Simulation summary

1. ZrV₃Rh₆ [P2₁/m]: DFT (r2SCAN) computed E_g 0.0 eV
2. Fr₅Br₄Cl [Immm]: hybrid DFT (HSE06) computed E_g 5.0 eV
3. C₉H₁₂BIO₅ [P-1]: hybrid DFT (HSE06) computed E_g 4.3 eV
4. HgSH [P2₁/c]: hybrid DFT (HSE06) computed E_g 2.5 eV
5. AcAm₃N₄ [Cmmm]: hybrid DFT (HSE06) computed E_g 0.0 eV
6. Tm2YbS4 [Pnma]: hybrid DFT (HSE06) (remark: 4f levels left out) computed E_g 0.9 eV
7. Tl₃AgTe₂Se₆ [C2/m]: hybrid DFT (HSE06) computed E_g 0.1 eV
8. Y₂NiRh [P4/mmm]: DFT (r2SCAN) computed E_g 0.0 eV
9. SrCo(PO4)2 [R-3]: r2SCAN+U computed E_g 1.3 eV
10. La₂Ru₂Ga₂C [C2/m]: DFT (r2SCAN) computed E_g 0.0 eV
11. MnFe2I8 [C2/m]: hybrid DFT (HSE06) computed E_g 2.0 eV
12. Mg₈RuAg₂ [Immm]: DFT (r2SCAN) computed E_g 0.0 eV
13. BiGeTe3 [C2/m]: hybrid DFT (HSE06) computed E_g 0.2 eV
14. Zr4PdN2 [Cmcm]: DFT (r2SCAN) computed E_g 0.0 eV
15. TlZnBe₃F₉ [P-6c2]: DFT (r2SCAN) computed E_g 5.6 eV
16. Ce₄O₄S₃ [Pbam]: hybrid DFT (HSE06) computed E_g 1.1 eV
17. Zn₂In₃Ga₇ [P2/m]: DFT (r2SCAN) computed E_g 0.0 eV
18. Mg₃Rh₂Cu₃ [Pmmm]: DFT (r2SCAN) computed E_g 0.0 eV
19. CaFe₃(CO₃)₄ [R3]: hybrid DFT (HSE06) computed E_g 3.8 eV
20. CrGeTe₆ [C2/m]: hybrid DFT (HSE06) computed E_g 0.0 eV
21. Ba₂AmWO₆ [C2/m]: hybrid DFT (HSE06) computed E_g 0.9 eV
22. CaLa₉Cr₅Ti₅O₃₀ [P1]: hybrid DFT (HSE06) computed E_g 1.6 eV
23. Sn₄Te₂SeS [P2/m]: hybrid DFT (HSE06) computed E_g 0.0 eV
24. CaAgSb [P6₃mc]: hybrid DFT (HSE06) computed E_g 0.6 eV
25. SmYO2(O2) [Cm]: hybrid DFT (HSE06) (remark: 4f levels left out) computed E_g 5.5 eV
26. Ba₃B₂S₆ [C2/m]: hybrid DFT (HSE06) computed E_g 3.2 eV
27. ZrO(SeO₄) [C2/c]: hybrid DFT (HSE06) computed E_g 4.5 eV
28. CuNpO₄ [P2₁/c]: hybrid DFT (HSE06) computed E_g 2.9 eV
29. NaGaOS [Pmc2₁]: hybrid DFT (HSE06) computed E_g 4.1 eV
30. Ca2Ru2Zn [Immm]: DFT (r2SCAN) computed E_g 0.0 eV
31. NH4N2SO2F5 [P21/m]: hybrid DFT (HSE06) computed E_g 5.6 eV
32. CaCrCoP₂ [I-4m2]: DFT (r2SCAN) computed E_g 0.0 eV